With PET-OMat-S (machine-learned potential), we obtain for FeCr2 (space group No. 63) a B0 of 162 GPa.

Calculations on NbPt3 (space group Pm-3m) with PBEsol+D3(BJ) yield a B0 of 304 GPa.

Calculations on CoIrZr2 (space group No. 166) with r2SCAN yield a B0 of 170 GPa.

With PET-OMat-S (machine-learned potential), we obtain for MoTiNb2 (space group No. 123) (lattice parameters set to Nb2WMo values) a B0 of 169 GPa.

Calculations on RhSc2Mg (space group No. 123) with PBEsol yield a B0 of 68 GPa.

Calculations on LaVSe4 (space group I41/a) with optPBE-vdW yield a B0 of 51 GPa.

Calculations on Ni2PtTa (space group No. 123) with SevenNet-l3i5 (machine-learned potential) yield a B0 of 224 GPa.

Calculations on PtTa2Si2 (space group No. 71) with PET-OMat-S (machine-learned potential) yield a B0 of 211 GPa.

Calculations on Zr2Ti3Cr (space group R-3m) with PET-OMat-S (machine-learned potential) yield a B0 of 99 GPa.

With r2SCAN, we obtain for ZnCd3Se3Te (space group No. 25) a B0 of 52 GPa.

Calculations on BiY3O6 (space group No. 148) with PBEsol yield a B0 of 140 GPa.

With MACE-MPA-0 (machine-learned potential), we obtain for HfBaAs2O8 (space group No. 12) a B0 of 52 GPa.